{"formula": "cubic ThTl₃", "sg": "Pm3̄m", "xc": "PBEsol, harmonic", "softest optical mode frequency at q = 0 in GGA-PBEsol (negative if unstable) [cm⁻¹]": 60, "ω_max(Γ) (PBEsol, no NAC) [cm⁻¹]": 112, "lowest phonon frequency at cell-doubling q-points (PBEsol, negative if imaginary) [cm⁻¹]": 39, "PBEsol frequency of the most unstable phonon mode (negative, or 0 if no mode is unstable) [cm⁻¹]": 0, "maximum phonon frequency (PBEsol) [cm⁻¹]": 119, "centroid of the PBEsol phonon density of states [cm⁻¹]": 72}
{"formula": "orthorhombic EuCu", "sg": "Pnma", "xc": "DFT (r2SCAN)", "theoretical density [g/cm³]": 7.21, "decomposition energy ΔE_d (compound minus competing phases) [meV atom⁻¹]": -15, "E_coh per atom [eV atom⁻¹]": 3.16, "DOS at E_F [per eV per atom]": 0.63}